First-principles data

compound, case, functional, remark, result
bond cleavage in CH3CH2I* to yield CH2CH2I* and H* on Ir(111) with an acetylacetonate adlayer of 3.1 ligands nm⁻², "1.61 nm² cell, acac: acetylacetonate", harmonic transition-state theory on r2SCAN+rVV10//rev-vdW-DF2, "the same calculation in rev-vdW-DF2 missed its lab check on clean surfaces' barriers; the layer has a lower arrangement that the search missed; the barrier may be too high, as the path starts above the reactants' lowest state; the layer rearranges into a higher form than its reference, and a lower one may exist; the search may have missed a lower arrangement of the layer", "lg(k_fwd/s⁻¹) at 200 °C 0.7; lg(k_fwd/s⁻¹) at 300 °C 2.7; lg(k_fwd/s⁻¹) at 400 °C 4.1; log10 of the reactive sticking coefficient at 300 °C, neglecting site blocking by the layer -10.4"
bond cleavage in CH3OH* to yield CH2OH* and H* on Rh(111) with an acetylacetonate adlayer of 1.3 ligands nm⁻², "1.57 nm² cell, acac: acetylacetonate", harmonic transition-state theory on rev-vdW-DF2, this method missed its lab check on clean surfaces' barriers, "lg(k_fwd/s⁻¹) at 200 °C 6.9; lg(k_fwd/s⁻¹) at 300 °C 7.9; lg(k_fwd/s⁻¹) at 400 °C 8.6; log10 of the reverse rate constant in s⁻¹ at 300 °C, per site at unit coverages 7.5"